First-principles data

Task: estimate the SCAN result for As1 B4 N3 (P3m1, trigonal) (+1.2% isotropic strain within the (0001) plane).
Answer: density of states within about 0.2 eV of the Fermi level 0.124 states/eV per atom

Q: What does PBEsol give for AuPd2Sn (P4/mmm)?
A: The lowest optical phonon at the zone centre (negative if imaginary) is 86.79 cm⁻¹, the resistivity from phonons at 300 K (in the basal plane) is 32.79 μΩ cm, the resistivity from phonons at 300 K (along c) is 27.46 μΩ cm, the electron-phonon coupling constant λ is 0.654 and the electrons' mean free path at 300 K is 3.502 nm.

Q: What does r²SCAN give for HfPt2O6 (P-31m) (remark: doubtful)?
A: The electron effective mass is 0.80 m_e.

Task: estimate the HSE12s result for Hf3 Pd2 Ti1 (P4mm, tetragonal) (-0.8% isotropic strain within the (001) plane).
Answer: volume 19 Å³/atom

Task: estimate the HSE06 result for Ag1 Ca2 In1 Te4 (I-42m, tetragonal) (remark: doubtful).
Answer: hole mass (harmonic mean over directions) 1.539 m_e

Q: What does PET-OMAD-S (machine-learned potential) give for Al1 As3 B1 In1 (Pmn21, orthorhombic)?
A: The formation energy is -0.1 eV/atom.

Q: What does MACE-MPA-0 (machine-learned potential) give for HfNi2Ge (P63/mmc)?
A: The bulk modulus is 173 GPa.

Task: estimate the r²SCAN result for Ge1 Si9 Sn2 (P3m1, trigonal).
Answer: density of states within about 0.4 eV of the Fermi level 0.098 states/eV per atom

Q: What does HISS give for Cd1 Mg3 S2 Te3 Zn1 (Cm, monoclinic) (-1.6% isotropic strain within the (001) plane)?
A: The calculated smallest direct gap is 2.564 eV.

Task: estimate the HSE06 result for Sc2Ti2O7 (C2/m).
Answer: calculated band gap 5.4 eV

Q: What does EAM (force field) give for Pt1 Ta1 (P4/nmm, tetragonal) (+3% isotropic strain within the (100) plane)?
A: The lowest optical phonon at the zone centre (negative if imaginary) is 77.91 cm⁻¹.

Q: What does PBEsol0 give for Al6 Fe3 Hf1 Ti2 (Imm2, orthorhombic) (lattice parameters set to HfTi2Ru3Al6 values)?
A: The calculated band gap is 1.5 eV.

Task: estimate the AM05 result for Ag1 Cd1 Pt1 Zn1 (P4mm, tetragonal) (lattice parameters set to PtAuAgZn values).
Answer: density of states within about 0.2 eV of the Fermi level 0.296 states/eV per atom

Task: estimate the PBEsol result for Ge1 O8 Zr3 (P-43m, cubic) (remark: without LO-TO splitting).
Answer: highest zone-center phonon 727 cm-1

Q: What does HISS give for Ag4 Cu1 Pd1 (C2/m, monoclinic)?
A: The density of states within about 0.2 eV of the Fermi level is 0.246 states/eV per atom.

Task: estimate the PET-OMat-S (machine-learned potential) result for Al2 Ga1 P2 Sb1 (I-4m2, tetragonal).
Answer: lowest optical phonon at the zone centre (negative if imaginary) 73.93 cm⁻¹, mean lattice thermal conductivity at 300 K 22.51 W/(m K), lattice thermal conductivity across the c axis at 300 K 26.61 W/(m K) and mean lattice thermal conductivity at 300 K with a single isotope of each element 23.08 W/(m K)

Q: What does HSE06 give for As1 Cd1 Ga1 S1 (R3m, rhombohedral)?
A: The calculated band gap is 1.4 eV.

Q: What does HSE06 give for Al2Ga2P2BiSb (Pmm2)?
A: The calculated band gap is 0.6 eV.

Q: What does r²SCAN give for Ba2 Ca1 H6 (Fm-3m, cubic)?
A: The hole mass (harmonic mean over directions) is 2.427 m_e.

Q: What does PET-OMAD-S (machine-learned potential) give for Ga2 In2 N3 Sb1 (R3m, rhombohedral) (remark: without LO-TO splitting)?
A: The highest zone-center phonon is 600 cm-1.

Task: estimate the PBEsol0 result for Cu2 Ge1 Mg1 Te4 (I-4, tetragonal) (remark: doubtful).
Answer: calculated band gap 1.4 eV

Task: estimate the PBEsol result for AgGeP (R3m).
Answer: elastic constant C13 27.60 GPa, elastic constant C33 261.2 GPa, elastic constant C44 7.91 GPa and Poisson's ratio (Hill average) 0.319

Task: estimate the LDA result for Pt2 Rh1 Zn1 (Cmmm, orthorhombic).
Answer: density of states within about 0.2 eV of the Fermi level 0.729 states/eV per atom, mean Fermi velocity 5.337 10⁵ m/s, shear modulus (Hill average) 111.0 GPa, Young's modulus (Hill average) 292.7 GPa, Poisson's ratio (Hill average) 0.318 and longitudinal speed of sound in a polycrystal 4.983 km/s

Task: estimate the r²SCAN result for Au2 Br4 Cl2 Hf1 (C2/m, monoclinic) (remark: without LO-TO splitting).
Answer: highest zone-center phonon 320 cm-1